Magnéli phase V5O9 [P-1] was studied in harmonic phonons in HSE06 (with PBEsol+U's Born charges), where its rms vibrational amplitude of vanadium along a single axis at 298 K with the HSE06 hybrid functional equals 0.059 angstrom and its V phonon band center from HSE06 equals 318 1/cm.